First-principles data

1. cubic potassium zirconium tantalum oxide K₂ZrTaO₆ (Fm-3m), Hf dopant on a Zr site (Hf_Zr), site fraction 1/4: GGA-PBEsol substitution energy -0.2 eV
2. orthorhombic ordered Ga₀.₅Al₀.₅Sb (100) (Pmn2₁), slab thickness = 4.3 Å: rev-vdW-DF2 (remark: doubtful: it includes the strain energy of another functional's geometry) surface formation energy 0.5 J/m2
3. MgSiPAs, thin (010)-oriented layer, film thickness ca. 8 Å, Miller indices {110} referred to the underlying tetragonal lattice: r²SCAN IP 5.4 eV
4. trigonal YHBrI (P-3m1), 2D sheet, 2 ML: r2SCAN+rVV10 IP 6.5 eV
5. NiCu₄ intermetallic, thin (110)-oriented layer, ~8 Å thick ({210} of the parent cubic lattice), outermost Cu replaced by Co: GGA-PBEsol net spin moment 0.5 μB per atom
6. Ti9In2Pd16 (Cm), close pair: HSE density of states N(E) averaged over approximately E_F ± 0.4 eV 0.321 states/eV per atom
7. orthorhombic gold indium antimonide Au₃In₄Sb₂ (010) (Immm), slab thickness = 9.4 Å: mBEEF density of states N(E) averaged over approximately E_F ± 0.2 eV 0.347 states/eV per atom
8. orthorhombic Pd₇PtSn intermetallic (Fmm2): optPBE-vdW density of states N(E) averaged over approximately E_F ± 0.4 eV 1.082 states/eV per atom, ΔE_mix vs. I4/mmm Pd₈Sn and I4/mmm Pt₈Sn -1.907 meV/atom
9. monoclinic CaMg₂Au₂ intermetallic (P2/m), Ni dopant on an Au site (Ni_Au), site fraction 1/12: HSE density of states N(E) averaged over approximately E_F ± 0.4 eV 0.388 states/eV per atom
10. tetragonal LaPb intermetallic (I4₁/amd): PET-OMat-S (machine-learned potential) heat of formation -0.6 eV/atom
11. Na3Ag3Mn3Te5S (P31m), middle pair: r2SCAN+rVV10 (remark: not the ground state; doubtful: it includes the strain energy of another functional's geometry) E_int of the pair (< 0 for attraction) -0.072 eV
12. monoclinic AgBrCl (Cm), 2D sheet, 2 ML: optB86b-vdW density of states N(E) averaged over approximately E_F ± 0.2 eV 0.697 states/eV per atom
13. Co2Ni2GeSi3 (Pm): BEEF-vdW density of states N(E) averaged over approximately E_F ± 0.4 eV 0.355 states/eV per atom
14. Ti2Pt3Pd3 (P63/mmc), neutral Pt vacancy, 48-atom cell, from the pure elements: SevenNet-0 (machine-learned potential) defect formation enthalpy ΔH_f 1.7 eV
15. monoclinic yttrium nickel fluoride YNiF₅ (100) (C2/c), slab thickness = 8.1 Å: r²SCAN (remark: not the ground state) net spin moment 0.3 μB per atom
16. CsCu4S3 (P4/mmm), Ni substituting for Cu, 1 in 16: SOGGA density of states N(E) averaged over approximately E_F ± 0.4 eV 0.545 states/eV per atom, spin polarization ratio near the Fermi energy -5.07 %, net spin magnetization integrated over the cell 1.274 Bohr magnetons, largest local magnetic moment (spin contribution) 0.613 Bohr magnetons
17. Zn4SSe2Te (R3m): r²SCAN unit cell dimension a 4.042 Å, cell parameter along the c axis 39.57 Å
18. FePt2Ni (P4/mmm), W substituting for Ni, 1 in 8: r²SCAN density of states N(E) averaged over approximately E_F ± 0.4 eV 0.650 states/eV per atom, spin polarization ratio near the Fermi energy -55.03 %, net spin magnetization integrated over the cell 37.94 Bohr magnetons, largest local magnetic moment (spin contribution) 3.482 Bohr magnetons
19. monoclinic strontium tellurate (010) (P2/c), slab thickness = 18.1 Å: HSE calculated bandgap 3.9 eV
20. monoclinic gadolinium bismuth oxide GdBiO₃ (Cm): GGA-PBEsol isotropic shear modulus μ (Hill approximation) 24.49 GPa, E_VRH 64.64 GPa, largest local magnetic moment (spin contribution) 6.838 Bohr magnetons, Poisson's ratio ν_H in the Hill approximation 0.320
21. monoclinic GaAlSSe₂ (Cc): GGA-PBEsol volume 24 Å^3/atom
22. tetragonal potassium silver chloride K₄AgCl₅ (100) (I4), slab thickness = 14.3 Å: HSE calculated bandgap 4.5 eV
23. tetragonal calcium lanthanum thorium nitride CaLa₂ThN₄ (100) (I4/mmm), slab thickness = 12.8 Å: HSEsol calculated bandgap 1.6 eV
24. tetragonal niobium nitride (110) (I4₁md), slab thickness = 7.1 Å: GGA-PBEsol surface formation energy 3.1 J/m2